Computed values

- AlU2 (#12), (310) surface plane: r2SCAN meta-GGA workfunction 3.61 eV
- CsCl-type AgY, (111) surface plane: r2SCAN meta-GGA workfunction 3.00 eV
- ordered Sr0.5Ca0.5O2 (#12): r2SCAN meta-GGA density 4.09 g cm⁻³, energy above the lowest-energy combination of other phases 53 meV atom⁻¹, cohesive energy of the solid 4.62 eV per atom
- fluorite-type nickel disilicide, (111) surface plane, no spin: DFT-LDA workfunction 4.73 eV; vs lab value: NiSi2 (Fm-3m): work function = 5.03 eV